Calculated properties

[r2SCAN+rVV10] Bi24TcSb7Se48 [Cm] (remark: the magnetic order is undecided): largest atomic moment = 1.38 μB, magnetisation = 0.01 T, lead of parallel spins over the best other order = 0.0 meV per magnetic atom
[r2SCAN] Mn3Fe4 [I4/mmm]: density = 7.29 g/cm³, energy above competing phases = 62 meV/atom, cohesive energy = 3.99 eV/atom, states at Fermi level = 0.75 per eV per atom
[band alignment (HSE06, as a correction to r2SCAN+rVV10)] tetragonal Ag2HgSiTe4 [No. 121], (001) surface plane (remark: about 0.5 eV less on a face of like energy): margin for making hydrogen at pH 7 by HSE06 = -0.08 eV
[r2SCANh] monoclinic Ge23O44(CO4) [No. 5]: volume = 13 Å³/atom